stibnite antimony trisulfide (#62), Cu in an interstitial position / DD-RSH-CAM / d_min(Cu–S), q = +2: 2.31 angstrom / d_min(Cu–S), q = +1: 2.28 angstrom / d_min(Cu–S), q = -1: 2.24 angstrom / d_min(Cu–S), q = -3: 2.28 angstrom
1T-HfS2 (P-3m1), Cu on Hf's site / hybrid DFT (HSE06) / d_min(Cu–S), q = +1: 2.19 angstrom / copper displacement from the lattice site in the +1 charge state: 1.18 angstrom / d_min(Cu–S), q = -1: 2.30 angstrom / copper displacement from the lattice site in the -1 charge state: 0.01 angstrom / d_min(Cu–S), q = -2: 2.42 angstrom / copper displacement from the lattice site in the -2 charge state: 0.01 angstrom